DFT results

With DD-r2SCANH with spin-orbit coupling, we obtain for Mg2ZnO3 (No. 164) a theoretical bandgap energy of 6.58 eV.
Calculations on CdCrO4 (No. 88) with HSE06 hybrid DFT yield a theoretical bandgap energy of 2.66 eV.